First-principles data

Q: What does r2SCAN give for the (101) surface plane of orthorhombic Ta6Mo5Mn (space group Immm, #71) (terminated by 2 Ta over 2 Mo, 2 Ta and 2 Mo)?
A: The work function φ is 4.1 eV.

Q: What does r2SCAN give for the (101) surface plane of tetragonal MgPd5Te (space group P4/mmm, #123) (terminated by half a plane of Pd over Pd and Pd)?
A: The work function φ is 4.5 eV.

Task: estimate the r2SCAN result for the (110) surface plane of cubic CaPtSi (space group P213, #198) (terminated by half a plane of Ca over CaPtSi).
Answer: work function φ 2.9 eV

Q: What does r2SCAN give for the (100) surface of ZrPdSb (space group Pnma) (ending in Zr over Pd)?
A: The work function φ is 3.1 eV.

Q: What does r2SCAN give for the (001) surface of Sc2RuSi2 (space group C2/m) (ending in Sc over Si)?
A: The work function φ is 3.7 eV.

Q: What does r2SCAN give for the (10-10) surface of La2Mn3Cu9P7 (space group P-6) (ending in Cu over P)?
A: The work function φ is 3.6 eV.

Task: estimate the r2SCAN result for the (001) surface of TiV2N (space group P4/nmm) (ending in TiN over V).
Answer: work function φ 3.1 eV

Q: What does r2SCAN give for the (001) surface plane of tetragonal Zr2NbZn (space group P4/mmm, #123) (terminated by Zr over Nb)?
A: The work function φ is 3.2 eV.

Q: What does r2SCAN give for the (010) surface plane of orthorhombic dimolybdenum carbide (terminated by Mo2C over Mo2C)?
A: The work function φ is 4.3 eV.
In experiments on Mo2C (phase not stated), the work function is 4.74 eV.

Task: estimate the r2SCAN result for the (001) surface plane of tetragonal CaIr2ZnSi (space group P4/nmm, #129) (terminated by Ir over Ca).
Answer: work function φ 3.9 eV

Task: estimate the r²SCAN+rVV10 result for the (101) surface of Ga2Se3 (space group I41md) (ending in half a plane of Ga over 3 Se).
Answer: work function φ 4.8 eV

Task: estimate the r2SCAN result for the (100) surface plane of orthorhombic Tm2ReB6 (space group Pbam, #55) (terminated by B over half a plane of B and Tm).
Answer: work function φ 4.1 eV

Q: What does r2SCAN give for the (100) surface plane of orthorhombic gadolinium monosilicide (space group Pnma, #62) (terminated by Gd over Si)?
A: The work function φ is 2.6 eV.

Task: estimate the r2SCAN result for the (0001) surface plane of trigonal MnCo3Al2 (space group P-3m1, #164) (terminated by half a plane of Co over Al, Co and Al).
Answer: work function φ 4.5 eV

Q: What does r²SCAN+rVV10 give for the (0001) surface of Zr2PS2 (space group R-3m) (ending in S over Zr)?
A: The work function φ is 5.6 eV.

Task: estimate the r²SCAN+rVV10 result for the (0001) surface plane of rhombohedral Y8P3Te4S (space group R-3m, #166) (terminated by half a plane of Te over 4 Y).
Answer: work function φ 4.7 eV

Task: estimate the r2SCAN result for the (10-1) surface plane of monoclinic Nb6C5 (space group C2/m, #12) (terminated by Nb over Nb4C5).
Answer: work function φ 3.7 eV

Q: What does r2SCAN give for the (100) surface plane of cubic La21Fe8C12Bi7 (space group Fm-3m, #225) (terminated by La5Bi5 over 2 C)?
A: The work function φ is 3.2 eV.

Q: What does r2SCAN give for the (10-10) surface plane of hexagonal LaIr3B2 (space group P6/mmm, #191) (terminated by half a plane of LaIr over B)?
A: The work function φ is 3.3 eV.

Q: What does r²SCAN+rVV10 give for the (101) surface plane of tetragonal In3GaSb4 (space group I-42m, #121) (terminated by In over Sb)?
A: The work function φ is 4.7 eV.

Task: estimate the r2SCAN result for the (001) surface plane of tetragonal Sc3C4 (space group P4/mnc, #128) (terminated by C over Sc5C4).
Answer: work function φ 4.2 eV

Q: What does r2SCAN give for the (001) surface plane of tetragonal LaRhGe3 (space group I4mm, #107) (terminated by Rh over 2 Ge)?
A: The work function φ is 4.6 eV.

Q: What does r2SCAN give for the (010) surface plane of orthorhombic Mn2Fe3Ga3 (space group Pmmm, #47) (terminated by Fe2Ga2 over Mn2FeGa)?
A: The work function φ is 4.5 eV.

Q: What does r2SCAN give for the (100) surface plane of orthorhombic YRhB4 (space group Pbam, #55) (terminated by B over B and YRhB)?
A: The work function φ is 4.6 eV.